Crystal	System	Functional	Remark	Principal ⁶⁷Zn hyperfine value (smallest in size) [MHz]	Principal ⁶⁷Zn hyperfine value (middle in size) [MHz]	Principal ⁶⁷Zn hyperfine value (largest in size) [MHz]
ZnO	Ga_Zn-Va_Zn associate, charge +1, spin 1, about Cs symmetry, nucleus: Zn with 4 O at 1.93 to 2.01 Å, 2.01 Å from the atom with the most spin, mean of 2 alike	hybrid DFT (HSE06)	the isotropic part lacks core polarization	-6.75	-9.75	-10.2